Computed values

Compound  Case  Functional  Ge–N(leaving group) Wiberg bond index  IAO-derived charge of the germanium center [e]  IAO partial charge of the leaving nitrogen atom [e]
the second intermediate in the aqueous cleavage of the Ge-N bond of GeF3-NH2 (a cluster model of the oxidised surface of a nitride of Ge) by H3PO4  3 further explicit waters, etchant at 1 mol/L, associative path; at this point: adduct  ωB97M-V/SMD//B3LYP-D4  0.53  1.81  -0.74
second transition state in the aqueous cleavage of the Ge-N bond of GeF3-NH2 (a cluster model of the oxidised surface of a nitride of Ge) by acid hydrolysis with H3O⁺  3 further explicit waters, etchant at 1 mol/L, associative path; at this point: H transfer  ωB97M-V/SMD//B3LYP-D4  0.74  1.89  -0.86